Simulation summary

Q: What does B2GP-PLYP-D3(BJ)//ωB97X-D3(BJ) give for the gas-phase dissociative ionization e⁻ + Te(SiMe3)F → Te(SiMe3) + F⁺ + 2 e⁻ (remark: not checked against measurements)?
A: The thermochemical threshold at 0 K is 20.73 eV.

Task: estimate the HSE06 on r2SCAN geometries result for a Ga atom (bonded to 4 O; 3.28 Å from the defect) at interstitial H (charge +1; as a hydroxyl; nearest metals Zn at 2.5 Å, In at 2.8 Å, In at 2.8 Å, Ga at 3.0 Å and In at 3.1 Å) in amorphous InGaZnO4 cooled from the melt at 270 K/ps (remark: such values missed their lab check; a learned potential made the glass).
Answer: ⁷¹Ga quadrupole coupling C_Q (eQV_zz/h) 19.6 MHz

Q: What does HSE06//r2SCAN+rVV10 give for Ge(111), with one H on each top Ge atom, after replacing 4.8 H per nm² by I (1.25 nm² cell) (remark: r2SCAN+rVV10 missed its lab check on level shifts)?
A: The modification-induced vacuum level shift, measured against the potential deep inside the slab is 0.80 eV.

Q: What does DFT-HSE06 give for O on C's site in 4H-SiC in P63mc (4H polytype, charge +1, spin 1/2, on the hexagonal site of C, about Cs symmetry, nucleus: O with 3 Si at 1.83 to 1.85 Å, part of the defect, 2.6 Å from the atom with the most spin)?
A: The ¹⁷O Fermi contact term is -199 MHz, the electron–nuclear dipolar coupling constant T for ¹⁷O (A∥ = A_iso + 2T) is -8.38 MHz, the eQV_zz/h at the ¹⁷O nucleus is 6.13 MHz, the EFG asymmetry (Vxx − Vyy)/Vzz is 0.06, the spin density integrated over the atom's Voronoi cell is 0.107 electrons and the Ns↑ − Ns↓ in the atom's PAW sphere is 0.020 electrons.

Task: estimate the ωB97M-V/SMD//B3LYP-D4 with no outer waters result for [Ga(C6H6O7)(H2O)4]+ in water (octahedral, singlet, ligand bound by 1 alcohol O and 1 carboxyl O, protonated at carboxyl O ×2; ligand, in any protonation state: citrate).
Answer: IAO partial charge of Ga 1.35 e, intrinsic atomic orbital charge on the citrate ligand -1.22 e, mean IAO fragment charge per aquo ligand 0.22 e and maximum hydrogen IAO charge 0.453 e

Q: What does HSE06 on r2SCAN geometries give for a Zn atom (bonded to 4 O; 2.62 Å from the defect) at an O vacancy (charge +2; the missing O was bonded to 1 In, 1 Ga and 2 Zn; nearest metals Zn at 2.4 Å, In at 2.4 Å, Zn at 2.6 Å, Ga at 2.8 Å and Ga at 3.6 Å) in In-Ga-Zn oxide (amorphous, 1:1:2 metal atomic ratio) (remark: such values missed their lab check; a learned potential made the glass; includes a lasting rearrangement of the glass)?
A: The ⁶⁷Zn NQCC (C_Q) is -30.4 MHz.

Task: estimate the DFT-r2SCAN result for boron at the Σ3 (112)[1-10] symmetric tilt grain boundary in fcc rhodium (most stable site, one solute atom per 0.71 nm²).
Answer: closest B-Rh separation at the solute atom 2.07 Å, q_Bader of the B solute 0.20 e and boron solute atomic volume from Voronoi analysis 9.4 Å^3

Q: What does DFT-HSE06 give for a Zn vacancy decorated with 2 H near the a-HfO2/a-InGaZn4O7 heterointerface (2.2 Å into the amorphous InGaZn4O7 from interface 1) (remark: one site in one model; the passivant doesn't stay bonded at the defect; the defect moves or rebonds away from this site)?
A: The total spin magnetization in charge state +2 is 0.00 μB.

Q: What does HSE06-D3(BJ)//r2SCAN+rVV10 give for the etch step PF3(g) → F (on 2 Zn) + PF2 (on 1 O and 1 Zn) (PF3 breaking its P-F bond) on bare (10-10) surface of wurtzite ZnO (1.34 nm² cell) (remark: the saddle covers only a later part of the step)?
A: The theoretical thin-slab energy gap at the reaction saddle point, taking surface states into account is 2.56 eV.

Q: What does r2SCAN+SOC give for HfCoAs in Pnma (r2SCAN structure, axes b < a < c) (remark: its Fermi surface is small, so slight doping could change this greatly)?
A: The vF (Fermi-surface average) is 2.39 ×10⁵ m/s.

Q: What does r2SCAN-D4//ωB97X-D3(BJ) give for the reactant complex of the gas-phase reaction CH3CH2SH + Si(OH)3(Si(OH)3) → SiH(OH)3 + Si(OH)3(SCH2CH3) (singlet; second reactant: a molecular model of an oxygen vacancy, which is an Si-Si bond; surface modeled: silica) (remark: not checked against measurements)?
A: The enthalpy at 298 K with respect to the infinitely separated reactants is -28.9 kJ mol⁻¹.

Q: What does r2SCAN-D4//ωB97X-D3(BJ) give for the splitting of a free SF4Br molecule into neutral SF4 and Br fragments (remark: not checked against measurements; a species has a lower, rearranged form; the neutral has a lower form)?
A: The BDE(0 K) is -0.31 eV.

Task: estimate the ωB97M-V//ωB97X-D3(BJ) result for the gas-phase dissociation NEtMe → MeN=CH2 + CH3 (parent molecule: ethylmethylaminyl radical) (remark: not checked against measurements).
Answer: BDE(0 K) 1.04 eV

Task: estimate the HSE06-D3(BJ)//r2SCAN+rVV10 with a CCSD(T) cluster correction result for the etch step (*Si)3Si(NH2) + HF(g) → (*Si)2SiF(NH2) + *SiH (HF breaking the Si-Si back bond) on H-terminated Si(111) (one H per surface Si atom) (1.15 nm² cell) (remark: not checked against measurements).
Answer: adsorption energy E_ads before reaction (negative = exothermic) -0.44 eV and reaction energy from separated reactants to product -0.32 eV

Q: What does ωB97M-V/C-PCM//B3LYP-D4 with no outer waters give for the ligand exchange [WO2(OH)2(H2O)2] + C3H4O4 → [WO2(C3H3O4)(OH)(H2O)] + 2 H2O in water (ligand, in any protonation state: malonate) (remark: not checked against measurements, and ωB97M-V/SMD's mean absolute error on binding constants is 8.1 log units)?
A: The common logarithm of the reaction equilibrium constant at 25 °C is 1.5.

Task: estimate the DFT-PBEsol result for silicon substituting for iridium (Si_Ir) in AlIr in Pm-3m (remark: not checked against measurements).
Answer: E_f − E_f,min for Si sites, Ir-rich limit bounded by zero native defect formation energy 2.74 eV, E_f − E_f,min for Si sites, Al-rich limit bounded by zero native defect formation energy 2.41 eV and E_f − E_f,min for Si sites at mid-range chemical potentials 2.58 eV

Task: estimate the DFT-HSE06 result for carbon substituting for nitrogen (C_N) in wurtzite AlN (charge +1, spin 1, about C1 symmetry, nucleus: Al with 3 N at 1.86 to 1.89 Å and 1 C at 1.97 Å, 1.97 Å from the atom with the most spin) (remark: the isotropic part lacks core polarization).
Answer: smallest-magnitude principal value of the ²⁷Al hyperfine tensor -19.7 MHz, ²⁷Al principal hyperfine constant Aii (middle in magnitude) -22.9 MHz and largest-magnitude principal component of A(²⁷Al) -23.3 MHz

Q: What does optB88-vdW//rev-vdW-DF2 give for Al(CH3)Cl2* dissociation into AlCl2* and CH3* on Mo(111) (remark: this method puts whole depositions too far uphill)?
A: The reaction energy relative to isolated adsorbed species, without coadsorbate interactions is 0.12 eV.

Task: estimate the ωB97M-V/SMD//B3LYP-D4 result for the aqueous oxidation of the Si-C bond of Si(OSiH3)3-CH3 (a cluster model of a low-k organosilicate) by HO2⁻ (3 further explicit waters, etchant at 1 mol/L, multistep oxidation) (remark: this method missed its lab check; probably too high, as this functional overestimates saddles with a long O-O bond).
Answer: Gibbs energy of the second transition state relative to the separated reactants (C-O forms, Si-C breaks and O-O breaks, 25 °C) 120.8 kJ/mol

Q: What does DFT-r2SCAN give for a complex of added hydrogen and a trivalent carbon center (back-bonded to three Si) near the interface in SiO2-covered 4H-SiC(11-20) (0.9 Å into the 4H-SiC from interface 1) (remark: one site in one model; a lower structure may be missing; the same calculation in HSE06 missed its lab check)?
A: The energy of the passivation reaction with atoms taken from or returned to H2 molecules, for a Fermi level in the middle of the 4H-SiC band gap (negative when exothermic) is -2.08 eV.

Task: estimate the B2GP-PLYP-D3(BJ)//ωB97X-D3(BJ) result for SiN⁺ formation from gas-phase HNSi (e⁻ + HNSi → SiN⁺ + H + 2e⁻) (parent molecule: iminosilylene) (remark: not checked against measurements).
Answer: thermochemical threshold at 0 K 15.37 eV

Task: estimate the DFT-r2SCAN result for cleavage through a sheet of In on Cu sites in the (111) plane of Cu in Fm-3m (4.52 In per nm² or 1 per 4 primitive cells of the plane, neutral cell, cut between atomic planes 2.06 Å apart).
Answer: traction at a rigid opening displacement of 0.25 Å 15.4 GPa, traction at a rigid opening displacement of 0.45 Å 17.9 GPa, traction at a rigid opening displacement of 0.65 Å 16.9 GPa, traction at a rigid opening displacement of 0.9 Å 14.2 GPa, traction at a rigid opening displacement of 1.4 Å 8.53 GPa and traction at a rigid opening displacement of 2.2 Å 2.82 GPa

Q: What does transition-state theory on optB88-vdW//r2SCAN+rVV10 give for tetrakis(dimethylamido)hafnium adsorbed on a full inhibitor layer of acetic acid (bound by AcOH + OH* → C2H3O2* + H2O; 4.1 per nm²) on amorphous TiO2 with 4.1 OH per nm² (1.46 nm² cell, gas at 10 Pa) (remark: not checked against measurements; one patch of a glass that a learned potential made; with estimated vibrations)?
A: The log10(equilibrium coverage) of the molecularly adsorbed species at 250 °C, as a fraction of sites and with reactions neglected is -7.2.

Q: What does harmonic transition-state theory on rev-vdW-DF2 give for H* + Co(CH2CHCH2)(CO)3* → CH3CHCH2* + Co(CO)3* on Si-terminated CoSi2(111) (remark: this method missed its lab check on barriers; the path may rise further; a lower path, on which other bonds change too, may exist; only an estimate, as no saddle converged)?
A: The log10 kb (s⁻¹ per site, unit coverages) at 300 °C is -7.8.

Q: What does harmonic transition-state theory on rev-vdW-DF2 give for the reaction MoCl5* + SiI3* → MoCl4* + SiClI3* on the Si-terminated tetragonal MoSi2(112) surface (remark: this method missed its lab check on barriers; close to its periodic image, so may depend on the cell's size; a much lower path may exist; only an estimate, as no saddle converged; further bonds break past the saddle)?
A: The log₁₀(k1/s⁻¹), forward step, per site with θ = 1 for each adsorbed reactant, T = 200 °C is -0.5, the log₁₀(k1/s⁻¹), forward step, per site with θ = 1 for each adsorbed reactant, T = 300 °C is 1.7 and the log₁₀(k1/s⁻¹), forward step, per site with θ = 1 for each adsorbed reactant, T = 400 °C is 3.2.

Task: estimate the ωB97M(2)//PBE0-D3(BJ) result for the gas-phase reaction AlH2(SiMe3) → AlH + SiHMe3 (remark: not checked against measurements).
Answer: ΔH_rxn at 298 K 87.0 kJ mol⁻¹

Q: What does r2SCAN+rVV10 give for a 5-atom Pt cluster on monolayer WS2 (lowest flat-lying form)?
A: The d_min(Pt-Pt) in the cluster is 2.55 Å, the d_min(S_surf) is 2.18 Å, the overall charge state of the cluster from Bader charge analysis is -0.10 e, the ms of the cluster (Hirshfeld, net) is 1.3 μB and the adhesion energy from a single-point free-cluster reference at the supported geometry (positive if bound) is 4.17 eV.

Task: estimate the r2SCAN+rVV10 result for (001)-oriented o-ZrO2 (Pca2_1) between two shorted SrVO3(001) electrodes terminated by VO2 planes (8 cation planes thick, cubic perovskite SrVO3 strained to fit the film, abrupt single-domain model, polarization counted from cubic fluorite) (remark: not checked against measurements; the electrode is strained by up to 6.3%; an electrode reconstructed; sensitive to spin).
Answer: through-thickness electric field in the film (positive along P, negative against it) 6.1 MV/cm

Q: What does ωB97M-V//ωB97X-D3(BJ) give for the gas-phase dissociative ionization e⁻ + AlH(NEtMe) → Al(NEtMe)⁺ + H + 2 e⁻ (remark: not checked against measurements)?
A: The thermochemical threshold at 0 K is 9.23 eV.

Q: What does transition-state theory on optB88-vdW//r2SCAN+rVV10 give for the reaction O-[C3H9Si]* + HfCp(NMe2)3 → O-Hf(C5H5)(NMe2)2* + [C3H9Si]NMe2 (HfCp(NMe2)3 = (cyclopentadienyl)tris(dimethylamido)hafnium) at a full inhibitor layer of (dimethylamino)trimethylsilane (bound by SiMe3(NMe2) + H* → SiC3H9* + C2H7N; 2.8 per nm²), less one molecule per cell, on amorphous SiO2 surface bearing 4.1 OH groups per nm² (1.45 nm² cell, gas at 10 Pa) (remark: not checked against measurements; one patch of a glass that a learned potential made; the slab has a lower form; with estimated vibrations)?
A: The log10 of the net turnover frequency in s⁻¹ at 150 °C, neglecting competing reactions is -24.6, the log10 of the net turnover frequency in s⁻¹ at 250 °C, neglecting competing reactions is -20.6 and the log10 of the net turnover frequency in s⁻¹ at 350 °C, neglecting competing reactions is -17.9.

Task: estimate the r2SCAN on r2SCAN+rVV10 geometries result for a C atom (bonded to 3 H and Si; C-Si 1.88 Å; one of 4 alike) of gaseous (bis(trimethylsilyl)amido)diethylindium (InEt2(hmds)) (isolated molecule).
Answer: ground-state partial charge on C from Bader analysis -0.66 e and Bader charge of C with the core hole (hole charge included) -1.36 e

Task: estimate the LAK result for α-ThSi2-type LaSi2 (remark: not checked against measurements).
Answer: ρ₀λ product along a (constant mean free path approximation) 14.2 ×10⁻¹⁶ Ω m², product of bulk resistivity and electron mean free path for current along c, with constant mean free path 15.8 ×10⁻¹⁶ Ω m² and orientation-averaged ρ₀λ figure of merit in the constant-mean-free-path approximation 14.7 ×10⁻¹⁶ Ω m²